Simulation summary

compound, space group, theory, result
Na2HgGe, P63/mmc, r2SCAN+rVV10, ρ 5.72 g/cm^3; energy above the lowest-energy combination of other phases 15 meV atom⁻¹; cohesion energy 1.98 eV per atom; total DOS at the Fermi energy 0.09 per eV per atom
Ga2GeTe4, P1, r2SCAN+rVV10, net magnetic moment μ 0.0 μ_B/atom